With DFT-r2SCAN, we obtain for a $\mathrm{Se_{S}}$ center (next to 1 Ta and 2 W) in a sheet of MoWTaS$_{6}$ (1 in 30) an electron work function of 5.88 eV. Calculations on SnAlMg$_{6}$ [P$\bar{6}$m2] with DFT-r2SCAN yield a DOS within ~0.4 eV of E$_{F}$ of 0.372 states/eV per atom. With DFT-PBEsol, we obtain for the (110) surface of Ca2Ti2MnO8 [C2/m] (5.2 Å film) an E$_{vac}$ − E$_{VBM}$ of 5.34 eV. With DFT-PBE, we obtain for the (100) surface of FeB-type TiSi [Pnma] (9.8 Å film) an electron work function of 2.99 eV. Calculations on CdHg3I8 [Pmm2] with PBE+D3(BJ) yield an average volume per atom of 40.2 Å3/atom. Calculations on the 2H-ZnSe(10$\bar{1}$0) surface (13.8 Å film) with DFT-PBE (remark: doubtful: it includes the strain energy of another functional's geometry) yield a γ$_{surf}$ of 0.27 J m-2. Experiment gives ZnSe (F-43m) a surface energy of 0.6 J/m² ((110) face, fracture energy, fracture experiments). With DFT-PBEsol, we obtain for As substituting for Te in a sheet of Y2Te2Se (1 in 14) (remark: doubtful) an electron work function of 5.81 eV. Calculations on ScInO$_{3}$ [P6$_{3}$/mmc] with DFT (LDA) (remark: doubtful: it includes the strain energy of another functional's geometry) yield an enthalpy of formation of -2.78 eV per atom. With r2SCAN+rVV10, we obtain for 1T-SnSSe an average volume per atom of 24.7 Å3/atom. Calculations on MnCdO$_{2}$ [C2/m] with DFT-PBE yield a largest atomic spin magnetic moment of 4.350 Bohr magnetons. With DFT-PBEsol, we obtain for Au substituting for Ag in Lu2AgTl [Fm-3m] (12.5% Au) a DOS within ~0.4 eV of E$_{F}$ of 0.696 states/eV per atom. With DFT (LDA), we obtain for the Al$_{2}$Co(11$\bar{2}$0) surface [P$\bar{3}$m1] (6.9 Å film) a DOS within ~0.2 eV of E$_{F}$ of 0.907 states/eV per atom, a spin polarization near the Fermi level of -34.99 % and a largest atomic spin magnetic moment of 0.922 Bohr magnetons. With DFT-PBE, we obtain for B substituting for C (next to 1 Nb, 2 Ta and 3 Ti) in Ti2NbTa2C5 [C2/m] (6.67% B) a DOS within ~0.4 eV of E$_{F}$ of 0.311 states/eV per atom. Calculations on Cr$_{2}$HgS$_{4}$ [I4$_{1}$/amd] with DFT-PBE yield a largest atomic spin magnetic moment of 2.869 Bohr magnetons. Experiment gives Cr2HgS4 (Fd-3m) an ordered moment of 2.71 μB (for Cr, 4.2 K). With MACE-MPA-0 (machine-learned potential), we obtain for a neutral Re vacancy in ReNCl4 [I4] (24-atom cell, from the pure elements) (remark: doubtful: it includes the strain energy of another functional's geometry) an energy of formation of 5.33 eV. With DFT-PBEsol, we obtain for the PtLu$_{2}$Li(1 1 0) surface [Fm$\bar{3}$m] (4.8 Å film) a DOS within ~0.2 eV of E$_{F}$ of 1.126 states/eV per atom. With DFT-PBE, we obtain for Al$_{5}$Ga$_{2}$ [R$\bar{3}$m] an enthalpy of formation of 0.02 eV per atom. Calculations on Hg4SeS3 [P-43m] with DFT (LDA) yield an enthalpy of mixing ΔH$_{mix}$ from the F$\bar{4}$3m end members HgSe and HgS of 3.863 meV per atom. With DFT-PBE, we obtain for the AgCo$_{2}$Ir(1 1 0) surface [Pmmm] (8.5 Å film) a theoretical E$_{g}$ of 0.00 eV. Calculations on a neutral $\mathrm{Te_{Se}}$ center in PtSeTe [P3m1] (27-atom cell) with r2SCAN+D3(BJ) yield a DOS within ~0.4 eV of E$_{F}$ of 0.297 states/eV per atom. With DFT-PBEsol, we obtain for ordered Si$_{0.75}$Ge$_{0.25}$O$_{2}$ [C2/m] a length of lattice vector a of 8.472 Å, a lattice parameter b of 5.460 Å, a c lattice constant of 4.248 Å, a density of 4.815 g/cm3, an average nearest-neighbor distance ⟨d$_{NN}$⟩ of 1.775 Å and an angle β between the conventional lattice vectors a and c of 90.45 deg. Calculations on the ordered Hf$_{0.5}$Ti$_{0.5}$N(0 1 0) surface [C2/m] (13.9 Å film) with PET-OMAD-S (machine-learned potential) yield a γ$_{surf}$ of 2.81 J m-2. With DFT (LDA), we obtain for InGaSb2 [P3m1] an enthalpy of formation of -0.10 eV per atom. With DFT (LDA), we obtain for a 2D slab of 3R-MoTe$_{2}$ (2 layers) a theoretical E$_{g}$ of 0.95 eV. As measured, MoTe2 (P63/mmc) has an optical gap of 1.1 eV (monolayer, direct). Calculations on the ordered Sb$_{2}$Se$_{1.5}$Te$_{1.5}$(0 1 0) surface [C2/m] (4.2 Å film) with DFT-PBEsol yield an E$_{vac}$ − E$_{VBM}$ of 5.07 eV. Calculations on PdPtSi [I$\bar{4}$m2] with DFT-PBE (remark: without LO-TO splitting) yield a maximum zone-center phonon frequency (no LO-TO splitting) of 313 1/cm. Calculations on TiSiO$_{4}$ [Cmmm] with DFT-PBE yield an average volume per atom of 9.3 Å3/atom. With DFT-PBE, we obtain for a $\mathrm{Se_{Sb}}$ center (next to 4 Al) in Al$_{2}$GaSb$_{3}$ [I$\bar{4}$m2] (1 in 15) a theoretical largest eigenvalue gap in the neighborhood of the Fermi level of 0.604 eV and a theoretical energy gap between occupied and unoccupied states of 0.000 eV. Calculations on TiNbS$_{4}$ [Pmn2$_{1}$] with PET-MAD-S 1.6 (machine-learned potential) yield an enthalpy of formation of -1.26 eV per atom. With r2SCAN+rVV10, we obtain for CdI2-type PtSe$_{2}$ a DOS within ~0.2 eV of E$_{F}$ of 0.194 states/eV per atom and a mean magnitude of the group velocity on the Fermi surface of 4.719 10⁵ m/s. With r2SCAN+rVV10, we obtain for a sheet of PbIBr an E$_{vac}$ − E$_{VBM}$ of 6.75 eV. Calculations on the zinc-blende SnC(1 1 0) surface (3.6 Å film, hydrogen-capped) with DFT-PBE yield a surface energy γ relative to the bulk crystal and gas-phase H$_{2}$ of -0.257 J m-2.